First-principles data

| formula | space group | case | functional | remark | result |
|---|---|---|---|---|---|
| gaseous GaO2 | - | name: gallium dioxide | ωB97X-D3(BJ) | - | smallest gallium–oxygen internuclear separation (central atom to ligand) 1.640 angstrom; longest center-to-ligand Ga–O distance 1.769 angstrom; O–Ga–O interatomic angle 180 degrees |
| fluorine-doped silicate glass (SiOF) with 7 at% F (Si36F8O68 supercell) | - | one N2 molecule, guest at the saddle point in one glass model's migration bottleneck, inside a ring with 8 Si and 8 O members, centred 2.42 Å from the nearest atom before gas insertion, tightest contact N to O 2.73 Å | r2SCAN+rVV10 | the glass is a bond-switching model | net Bader charge on the molecule -0.01 e; molecular bond length 1.112 angstrom; largest atomic displacement u_max (glass atoms only) 0.36 angstrom; strain energy E_strain of the host glass 0.20 eV |
| Hf in place of one Si atom 4.4 Å below the Co/Si-terminated CoSi(100) surface | - | - | r2SCAN+rVV10 on rescaled rev-vdW-DF2 geometries | the same calculation in rev-vdW-DF2 missed its lab check on pure metals; the slab may have a lower magnetic state; the clean slab may be magnetic | reaction energy ΔE for host + Hf(s) → Hf-substituted host + Si(s) 1.25 eV |
| single Ta atom on Se-deficient freestanding monolayer 1T-PtSe2, one Se atom removed from the top surface | - | - | r2SCAN+rVV10 | this method missed its lab check; may not be converged | penetration transition-state energy vs. free atom -4.13 eV; transition-state energy for passing through the sheet, relative to bulk Ta 4.18 eV |
| bare W(110) versus amorphous HfO2 with 6.7 OH per nm² | - | initial uptake of tetrakis(dimethylamido)hafnium after the inhibitor 1,3-dimethylimidazol-2-ylidene (100 Pa; a layer with a one-molecule gap in each cell wherever it stays), precursor at 10 Pa | transition-state theory on r2SCAN+rVV10 (no better than guessing on published processes) | this method missed its lab check on sticking probabilities; first steps on ideal surfaces, not a film's selectivity; one patch of a glass that a learned potential made; this approach missed its lab check on selectivity; uptake on W(110) is rough | log10 uptake rate on W(110) minus log10 uptake rate on HfO2 at 150 °C -5.4; log10 uptake rate on W(110) minus log10 uptake rate on HfO2 at 250 °C -6.4; log10 uptake rate on W(110) minus log10 uptake rate on HfO2 at 350 °C -7.0 |
| loss of one H atom from adsorbed CNH to the Al/Ni-terminated NiAl(110) surface, leaving CN* and H* | - | - | optB88-vdW//rev-vdW-DF2 | not checked against measurements | surface reaction energy ΔE, each adsorbate in its own cell -0.07 eV |
| oxygen vacancy, low-density amorphous InGaZnO4, 5.24 g/cc | - | 168-atom supercell, sample 7, EF at the CBM, referenced to ½O2 | HSE06 (relaxed in HSE06) | a learned potential made the glass; not checked against measurements | formation energy of the most favorable site in the +2 charge state 2.58 eV; formation energy of the most favorable site in the 0 charge state 2.16 eV |
| the aqueous reaction H2O2 + GeH2F(SiH3) → H2O + GeHF(OH)(SiH3) | - | undissociated molecules at 1 mol/L in pure water, no explicit solvent | LC-ωPBE-D3(BJ)/SMD//B3LYP-D4 | checked against only a few measurements | reaction Gibbs energy ΔrG at 25 °C -378.1 kJ mol⁻¹ |
| amorphous organosilicate dielectric (SiCOH) averaging 0.67 methyl groups per silicon atom (simulated as Si27C18O45H54) | - | reaction Si-O + HF → Si-F + H-O of one molecule with one Si-O bond, attack on Si bonded to 3 O and 1 C, cleaving one 1.63 Å bond to O that bridges 2 Si at 134°, site chosen for low TS energy | transition-state theory on r2SCAN+rVV10 | not checked against measurements; the glass is a bond-switching model; the highest of 2 saddles; no tunnelling or back reaction | pre-exponential factor including the ZPE term at 25 °C (log10 of the value in s⁻¹) 13.1; log₁₀ k (k in s⁻¹, from the reactant complex, 400 °C) 5.0; log10 per-bond rate (s⁻¹, equilibrated with 1 bar of gas, 400 °C) 1.1; pre-exponential factor including the ZPE term at 400 °C (log10 of the value in s⁻¹) 12.5; log₁₀ k (k in s⁻¹, from the reactant complex, 900 °C) 8.0; log10 per-bond rate (s⁻¹, equilibrated with 1 bar of gas, 900 °C) 3.0 |
| gas-phase dissociation SiCl3(OiPr) → SiCl2(OiPr) + Cl | - | - | PBE0-D3(BJ)//ωB97X-D3(BJ) | not checked against measurements | bond cleavage energy at 0 K 4.70 eV |
| atomic O adsorbed on bare MgO(100) | - | coverage 0.71 per nm² | ωB97M-V//r2SCAN+rVV10 | not checked against measurements | adsorption energy, negative when adsorption is favourable -2.06 eV; binding energy relative to ½ O2 (negative = more stable than ½ O2) 0.62 eV |
| transition state for diffusion of C into the stepped Mo(321) surface | - | C coverage 1.8 atoms/nm², between the most stable surface site and the most stable subsurface site up to 2.15 Å deep | rev-vdW-DF2 | - | z(C) − z(top atoms of clean surface) -1.08 angstrom; nearest-neighbor C–Mo distance 1.93 angstrom; atoms-in-molecules (AIM) charge of carbon -1.23 e |
| Ga-doped monoclinic Hf0.5Zr0.5O2 (P21/c) with Ga on 6.25% of cation sites and charge-compensating vacancies on 1.56% of O sites | - | in-plane lattice fixed to the polar phase's (001) plane at +2% biaxial strain, most stable orientation of this phase, one Hf15Zr15Ga2O63 special quasirandom structure | r2SCAN+rVV10 | - | ⟨Z*⟩ of Ga 3.48 e; ⟨Z*⟩ of Hf 5.13 e; ⟨Z*⟩ of Zr 5.22 e; ⟨Z*⟩ of O -2.58 e |
| dried amorphous SiO2, with strained, exposed Si and 1.4 free OH per nm² | - | reaction PH3 → PH2* + H* (opening one of the surface's Si-O bonds), 1.45 nm² cell | ωB97M-V//r2SCAN+rVV10 | r2SCAN+rVV10 missed its lab check on barriers; one patch of a glass that a learned potential made; the slab has a lower form | transition-state energy relative to the adsorbed state 1.06 eV; TS energy relative to separated reactants 0.50 eV |
| attack of HF2⁻ on Si(CH3)3-OSi(OH)3 (a cluster representing a silylated oxide or low-κ dielectric film) that breaks the Si–O bond in water | - | associative pathway, 3 additional explicit waters, etchant concentration 1 mol/L | PBE0-D3(BJ)/SMD//B3LYP-D4 | this method missed its lab check; the change with temperature is unreliable | log10 of the Eyring rate constant per bond (s⁻¹) at 80 °C and 1 M etchant -2.3 |
| half-Heusler MgNiBi | F-43m | - | r2SCAN + SOC | not checked against measurements | combined area of the spin-up and spin-down Fermi surfaces 24.1 Å⁻²; average Fermi velocity 6.67 ×10⁵ m/s; DOS at EF 0.457 states/(eV atom) |
| zinc-blende InP | - | interstitial Ta atom (Ta_i) | hybrid DFT (HSE06) | a lower state may be missing; spin-orbit coupling matters here, and is left out; less sure for a partly filled d or f shell; this method missed its lab check | (2+/1+) charge transition level above the VBM 1.31 eV; (2+/1+) charge transition level below the CBM 0.11 eV |
| bare Ir(111) | - | surface Ir atom (bonded to 9 Ir, and to O and Ru of the adsorbate; 0.1 Å above the adsorbate-free surface's top heavy atom) beside reacted RuO4 (split into O3Ru (on Ir) and O (on Ir)), coverage 0.98 per nm² | r2SCAN+rVV10 | other products may be lower | Ir-Ir bond length (min) 2.69 angstrom; maximum Ir–Ir bond length 2.85 angstrom; length of the Ir-O bond to the adsorbed species 2.07 angstrom; length of the Ir-Ru bond to the adsorbed species 2.57 angstrom |
| initially bare β-Si3N4(10-10), after adsorbing 4.5 Cl per nm² | - | reaction HCl(g) → Cl(surface) + 1/2 H2(g), 1.32 nm² cell | HSE06//r2SCAN+rVV10 | not checked against measurements; a rebuilt layer, which a real surface needn't reach | mean reaction energy between zero coverage and this coverage -1.53 eV |
| bare W(110) versus amorphous Si3N4 with 4.3 F and 4.3 NH per nm² | - | initial uptake of tetrakis(dimethylamido)hafnium after the inhibitor aniline (100 Pa; a full layer wherever it stays), precursor at 10 Pa | transition-state theory on optB88-vdW//r2SCAN+rVV10 (no better than guessing on published processes) | r2SCAN+rVV10 missed its lab check on sticking probabilities; first steps on ideal surfaces, not a film's selectivity; one patch of a glass that a learned potential made; the slab has a lower form; this approach missed its lab check on selectivity; uptake on W(110) is rough | log10 of the uptake rate on W(110) over that on fluorinated Si3N4 (150 °C) -3.8 |
| clean (0001) surface of ruthenium | - | one impact of a neutral 25 eV Ar atom, normal incidence, aimed 0.1 Å from the topmost Ru atom, impact parameters 0.10 Å to top-layer Ru and 1.48 Å to Ru lying 2.0 Å below the top, slab temperature 0 K, depth measured from the topmost host atom (negative above it) | r2SCAN molecular dynamics | one trajectory, not a mean | net potential-energy increase ΔEp after 1.2 fs -0.03 eV; net potential-energy increase ΔEp after 7.1 fs -0.04 eV; net potential-energy increase ΔEp after 13 fs 0.07 eV; net potential-energy increase ΔEp after 19 fs 1.11 eV; net potential-energy increase ΔEp after 25.5 fs 13.08 eV; net potential-energy increase ΔEp after 28.4 fs 18.84 eV |
| Si-terminated TiSi(210) (lattice parameters b < c < a) covered with atomic titanium | - | slab cell with a surface area of 0.97 nm² | RPBE//rev-vdW-DF2 | not checked against measurements; lies above a mixture of thinner and denser layers in rev-vdW-DF2; the program warned about an electronic state | mean energy of formation per adsorbate from Ti(s) at 6.2 per nm² 0.65 eV; mean energy of formation per adsorbate from Ti(s) at 8.2 per nm² 0.47 eV; mean energy of formation per adsorbate from Ti(s) at 10.3 per nm² 0.39 eV; mean energy of formation per adsorbate from Ti(s) at 12.3 per nm² 0.29 eV |
| CuAl | C2/m | interstitial Al, cell with β = 125° | RPBE | the same calculation in r2SCAN missed its lab check on diffusion in compounds; its lowest form is Al on Cu's site plus Cu interstitial; the path runs obliquely to this direction | energy barrier for migration in the a direction, Em 1.01 eV; diffusion activation energy Q along the a axis, defect formation plus migration, stoichiometric composition at 300 °C 1.83 eV; a-direction migration barrier Em (reference: lowest metastable intermediate on the path) 0.49 eV |
| wurtzite AlN | P6_3mc | interstitial Ta atom (Ta_i), charge state +5, free-carrier scattering neglected, directionally averaged | HSE06 (partly with r2SCAN force constants) + T-matrix and Boltzmann transport | the same calculation in r2SCAN missed its lab check on dopants that give free carriers; the defect's scattering is probably a little low; rough, as it's largely extrapolated to long waves | κph (T = 300 K, n_def = 1 × 10²¹ cm⁻³) 18.4 W/m-K |